{"compound": "Cd8S4SeTe3", "space_group": "#1", "system": "neutral Cd vacancy (site 3 of 8), 32-atom supercell", "method": "DFT (LDA)", "remark": "doubtful", "net magnetic moment of the simulation cell (spin only) [μB]": 0.005}